Formula & Symmetry & System & Theory & Remark & Result \\
\hline
cubic Cd$_{4}$Al$_{6}$O$_{12}$S & I$\bar{4}$3m, No. 217 & holes in the valence band & HSE06 + spin-orbit coupling & The holes are so heavy that they may hop rather than move in bands, which the calculation assumes & Seebeck coefficient (1e+18 cm⁻³ doping, 600 K) 883 μV/K; Seebeck coefficient (1e+19 cm⁻³ doping, 600 K) 685 μV/K; Seebeck coefficient (1e+20 cm⁻³ doping, 600 K) 486 μV/K; Seebeck coefficient (1e+21 cm⁻³ doping, 600 K) 287 μV/K \\
monoclinic Zr-Au-Zn compound Zr$_{4}$AuZn$_{5}$ & C2/m, No. 12 & - & r2SCAN & - & electric field gradient V$_{zz}$ at Au 11.8 ×10²¹ V/m²; Au-site field-gradient asymmetry parameter 0.90; magnitude of the Au quadrupole coupling constant 157 MHz; highest pure quadrupole resonance frequency of gold 88.3 MHz \\
HfP2S6 & R3 & - & r2SCAN+rVV10 & - & root-mean-square displacement of hafnium along the c axis at 298 K 0.116 Å; rms thermal displacement of Hf atoms normal to the c axis at 298 K 0.090 Å; root-mean-square displacement of phosphorus along the c axis at 298 K 0.103 Å; rms thermal displacement of P atoms normal to the c axis at 298 K 0.093 Å; root-mean-square displacement of sulfur along the c axis at 298 K 0.123 Å; rms thermal displacement of S atoms normal to the c axis at 298 K 0.110 Å \\
monoclinic In-Sn compound In$_{7}$Sn$_{3}$ & C2/m, No. 12 & - & r2SCAN & - & energy above the hull (EAH) 74 meV atom⁻¹ \\
trigonal Mg-Au compound Mg$_{7}$Au$_{2}$ & P$\bar{3}$m1, No. 164 & - & r2SCAN & - & electric field gradient V$_{zz}$ at Au 9.28 ×10²¹ V/m²; Au-site field-gradient asymmetry parameter 0.00; magnitude of the Au quadrupole coupling constant 123 MHz; highest pure quadrupole resonance frequency of gold 61.4 MHz \\
PtAu4Zn5 & P4/mmm & - & r2SCAN & - & electric field gradient V$_{zz}$ at Pt 6.47 ×10²¹ V/m²; Pt-site field-gradient asymmetry parameter 0.00 \\
monoclinic strontium phosphide (Sr$_{3}$P$_{14}$) & P2$_{1}$/c, No. 14 & - & r2SCAN + spin-orbit coupling & - & thermoelectric power of the undoped crystal at 900 K -588 μV/K \\
hexagonal Pd-Ag-Au compound PdAg$_{6}$Au & P$\bar{6}$m2, No. 187 & - & r2SCAN & - & electric field gradient V$_{zz}$ at Pd 0.11 ×10²¹ V/m²; magnitude of the Pd quadrupole coupling constant 1.78 MHz; highest pure quadrupole resonance frequency of palladium 0.534 MHz; electric field gradient V$_{zz}$ at Au 1.99 ×10²¹ V/m²; Au-site field-gradient asymmetry parameter 0.00 \\